Calculated properties

1. chalcopyrite GaAgS2, +3.6% biaxial strain in (100), no Poisson relaxation: PBEsol onset of strong absorption (10 per μm) 2.209 eV, reflectance at 589 nm 27.36 %, refractive index at 589 nm 3.137, extinction coefficient at 589 nm 0.400, refractive index at 193 nm 2.261, extinction coefficient at 193 nm 1.954 [experimental value: unstrained GaAgS2 (chalcopyrite, I-42d): refractive index = 2.4]
2. ScYO3 (Pnma, No. 62): evGW0@r2SCAN onset of strong absorption (10 per μm) 7.568 eV, reflectance at 589 nm 10.23 %, refractive index at 589 nm 1.940, extinction coefficient at 589 nm 0.000, refractive index at 193 nm 2.293, extinction coefficient at 193 nm 0.000
3. WSI4 (P-1, No. 2): MS0 onset of strong absorption (10 per μm) 0.972 eV, reflectance at 589 nm 31.47 %, refractive index at 589 nm 2.923, extinction coefficient at 589 nm 1.293, refractive index at 193 nm 1.564, extinction coefficient at 193 nm 0.983
4. Al5Ga3N8 (C222): r2SCAN onset of strong absorption (10 per μm) 5.328 eV, reflectance at 589 nm 16.53 %, refractive index at 589 nm 2.370, extinction coefficient at 589 nm 0.000, refractive index at 193 nm 3.216, extinction coefficient at 193 nm 0.483
5. C4O6 (P2_1/c, No. 14): mBEEF onset of strong absorption (10 per μm) 4.283 eV, reflectance at 589 nm 7.281 %, refractive index at 589 nm 1.739, extinction coefficient at 589 nm 0.000, refractive index at 193 nm 1.332, extinction coefficient at 193 nm 0.042
6. POCl3 (Pmn2_1, No. 31), P = 1.5 GPa: rev-vdW-DF2 onset of strong absorption (10 per μm) 5.106 eV, reflectance at 589 nm 8.882 %, refractive index at 589 nm 1.849, extinction coefficient at 589 nm 0.000, refractive index at 193 nm 2.194, extinction coefficient at 193 nm 0.444
7. Ba2Li2STeF2 (P4mm): B3LYP onset of strong absorption (10 per μm) 5.119 eV, reflectance at 589 nm 11.70 %, refractive index at 589 nm 2.040, extinction coefficient at 589 nm 0.000, refractive index at 193 nm 2.342, extinction coefficient at 193 nm 1.517
8. CN6O (Pnma, No. 62), P = 1 GPa: HSE06+D3(BJ) onset of strong absorption (10 per μm) 4.882 eV, reflectance at 589 nm 10.03 %, refractive index at 589 nm 1.927, extinction coefficient at 589 nm 0.000, refractive index at 193 nm 1.016, extinction coefficient at 193 nm 0.504
9. Ruddlesden-Popper ZrBa2O4 (I4/mmm, No. 139), +3% axial strain along [001] at fixed cross-section: OFR2 onset of strong absorption (10 per μm) 4.178 eV, reflectance at 589 nm 14.41 %, refractive index at 589 nm 2.224, extinction coefficient at 589 nm 0.000, refractive index at 193 nm 2.127, extinction coefficient at 193 nm 1.058
10. AuCs5O2Te (P4/mmm, No. 123), [001] axis strained uniaxially by -1.5%: HSE06 onset of strong absorption (10 per μm) 3.221 eV, reflectance at 589 nm 10.70 %, refractive index at 589 nm 1.972, extinction coefficient at 589 nm 0.000, refractive index at 193 nm 1.447, extinction coefficient at 193 nm 0.549
11. Zn2BiSbO6 (R-3): mBJ onset of strong absorption (10 per μm) 4.008 eV, reflectance at 589 nm 11.53 %, refractive index at 589 nm 2.028, extinction coefficient at 589 nm 0.000, refractive index at 193 nm 2.136, extinction coefficient at 193 nm 1.007
12. CdMg3S4 (Pmm2): HLE17 onset of strong absorption (10 per μm) 4.433 eV, reflectance at 589 nm 11.40 %, refractive index at 589 nm 2.020, extinction coefficient at 589 nm 0.000, refractive index at 193 nm 2.597, extinction coefficient at 193 nm 0.732
13. FrNa2LiCu2P2 (C2/m): B3PW91 onset of strong absorption (10 per μm) 2.362 eV, reflectance at 589 nm 28.72 %, refractive index at 589 nm 3.295, extinction coefficient at 589 nm 0.211, refractive index at 193 nm 1.500, extinction coefficient at 193 nm 1.680
14. ZnHgBeS3 (Imm2, No. 44): r2SCAN onset of strong absorption (10 per μm) 2.753 eV, reflectance at 589 nm 22.41 %, refractive index at 589 nm 2.792, extinction coefficient at 589 nm 0.121, refractive index at 193 nm 2.727, extinction coefficient at 193 nm 1.514
15. AlNa2H5 (P4/mmm, No. 123), +3.6% biaxial strain in (110), no Poisson relaxation: EV93 onset of strong absorption (10 per μm) 5.101 eV, reflectance at 589 nm 6.874 %, refractive index at 589 nm 1.711, extinction coefficient at 589 nm 0.000, refractive index at 193 nm 2.479, extinction coefficient at 193 nm 0.871
16. CsBrI6 (R-3m): DD-RSH-CAM onset of strong absorption (10 per μm) 2.678 eV, reflectance at 589 nm 21.31 %, refractive index at 589 nm 2.715, refractive index at 193 nm 1.892, extinction coefficient at 193 nm 0.043
17. SiCl4 (I-43m, No. 217), P = 0.5 GPa: r2SCAN+rVV10 onset of strong absorption (10 per μm) 6.886 eV, reflectance at 589 nm 6.485 %, refractive index at 589 nm 1.683, extinction coefficient at 589 nm 0.000, refractive index at 193 nm 2.074, extinction coefficient at 193 nm 0.002
18. 2H-CuYO2 (P6_3/mmc, No. 194), biaxially strained by -1.5% in the (0001) plane: GW (G0W0@r2SCAN) onset of strong absorption (10 per μm) 3.801 eV, reflectance at 589 nm 13.68 %, refractive index at 589 nm 2.174, extinction coefficient at 589 nm 0.000, refractive index at 193 nm 1.831, extinction coefficient at 193 nm 0.387
19. Cs6OSe2 (P-3m1, No. 164), P = 0.5 GPa: mTASK onset of strong absorption (10 per μm) 5.216 eV, reflectance at 589 nm 7.782 %, refractive index at 589 nm 1.774, extinction coefficient at 589 nm 0.000, refractive index at 193 nm 1.990, extinction coefficient at 193 nm 0.869
20. MoV2O8 (Cmm2, No. 35): v2-sregTM onset of strong absorption (10 per μm) 2.430 eV, reflectance at 589 nm 26.17 %, refractive index at 589 nm 3.076, extinction coefficient at 589 nm 0.223, refractive index at 193 nm 1.878, extinction coefficient at 193 nm 1.502
21. LuScCu2O2Se2 (P4mm), -4.5% uniaxial strain along [110]: HSE06 onset of strong absorption (10 per μm) 3.005 eV, reflectance at 589 nm 24.33 %, refractive index at 589 nm 2.946, extinction coefficient at 589 nm 0.000, refractive index at 193 nm 2.893, extinction coefficient at 193 nm 1.422
22. ZnAl2O4 (I41/amd), on the lattice of ZnV2O4: HSE06 onset of strong absorption (10 per μm) 5.548 eV, reflectance at 589 nm 8.162 %, refractive index at 589 nm 1.800, extinction coefficient at 589 nm 0.000, refractive index at 193 nm 2.036, extinction coefficient at 193 nm 0.233 [experimental value: unstrained ZnAl2O4 (spinel, Fd-3m): refractive index = 1.805 (at 589 nm, artificial)]
23. MgSrO4 (C2, No. 5), biaxially strained by +1.5% in the (100) plane: PBEsol onset of strong absorption (10 per μm) 3.459 eV, reflectance at 589 nm 10.76 %, refractive index at 589 nm 1.976, extinction coefficient at 589 nm 0.000, refractive index at 193 nm 2.247, extinction coefficient at 193 nm 0.218
24. LiICl2 (P6_3/mmc, No. 194), P = 1 GPa: TASK onset of strong absorption (10 per μm) 4.205 eV, reflectance at 589 nm 11.12 %, refractive index at 589 nm 2.000, extinction coefficient at 589 nm 0.012, refractive index at 193 nm 1.067, extinction coefficient at 193 nm 0.422
25. CdCu2SiS4 (I-42m, No. 121): PBEsol onset of strong absorption (10 per μm) 2.371 eV, reflectance at 589 nm 28.09 %, refractive index at 589 nm 3.231, extinction coefficient at 589 nm 0.268, refractive index at 193 nm 2.260, extinction coefficient at 193 nm 1.817
26. TaSrNO2 (Pmc2_1, No. 26), [010] axis strained uniaxially by +1%: PBEsol onset of strong absorption (10 per μm) 2.622 eV, reflectance at 589 nm 23.26 %, refractive index at 589 nm 2.826, extinction coefficient at 589 nm 0.304, refractive index at 193 nm 1.692, extinction coefficient at 193 nm 1.183
27. PbS2O8 (C2/m, No. 12): HSE06 onset of strong absorption (10 per μm) 2.966 eV, reflectance at 589 nm 12.35 %, refractive index at 589 nm 2.083, extinction coefficient at 589 nm 0.000, refractive index at 193 nm 1.868, extinction coefficient at 193 nm 0.118
28. Hg3BeSeTe3 (Amm2, No. 38), P = 3 GPa: HSE06 onset of strong absorption (10 per μm) 2.210 eV, reflectance at 589 nm 30.96 %, refractive index at 589 nm 3.461, extinction coefficient at 589 nm 0.391, refractive index at 193 nm 1.966, extinction coefficient at 193 nm 1.909
29. CdMg3Se4 (Pmm2): PBEsol onset of strong absorption (10 per μm) 3.123 eV, reflectance at 589 nm 21.45 %, refractive index at 589 nm 2.709, extinction coefficient at 589 nm 0.199, refractive index at 193 nm 2.267, extinction coefficient at 193 nm 1.657
30. GaAlCs2C4O12 (P-1, No. 2): mBJ onset of strong absorption (10 per μm) 7.350 eV, reflectance at 589 nm 4.714 %, refractive index at 589 nm 1.555, extinction coefficient at 589 nm 0.000, refractive index at 193 nm 1.744, extinction coefficient at 193 nm 0.001
31. InAlLa2O6 (R-3, No. 148), in the La2ScAlO6 lattice: PBEsol onset of strong absorption (10 per μm) 4.900 eV, reflectance at 589 nm 15.12 %, refractive index at 589 nm 2.272, extinction coefficient at 589 nm 0.000, refractive index at 193 nm 2.479, extinction coefficient at 193 nm 0.948
32. Ba2OTe (P4/nmm, No. 129), biaxially strained by -1% in the (001) plane: SCAN0 onset of strong absorption (10 per μm) 4.411 eV, reflectance at 589 nm 13.59 %, refractive index at 589 nm 2.168, extinction coefficient at 589 nm 0.000, refractive index at 193 nm 2.573, extinction coefficient at 193 nm 1.294